Computed values

Compound & Symmetry & System & Theory & Mean atomic volume [Å3/atom] \\
\hline
hexagonal Au1 Cu1 Ga2 O4 & P-6m2, hexagonal & at 9 GPa & PBEsol & 10.9 \\
cubic ordered Cd0.75Zn0.25S & P-43m, cubic & at 1.5 GPa & Stillinger-Weber (force field) & 23.0 \\
monoclinic ordered Sn0.5Si0.5O2 & P2_1, monoclinic & - & PBE & 18.2 \\
CoNiSi2 & P21 & -1.2% uniaxial strain along [100] & PBEsol & 10.7 \\